Calculations on ZrTi3N4O2 [Cm] with HSE06 yield an average nearest-neighbor distance around Ti (CN = 6) of 2.051 angstrom and an average nearest-neighbor distance around Zr (CN = 6) of 2.157 angstrom.

Calculations on Ti₃SnO₈ [Immm] with HSE06 yield an average nearest-neighbor distance around Ti (CN = 6) of 1.960 angstrom.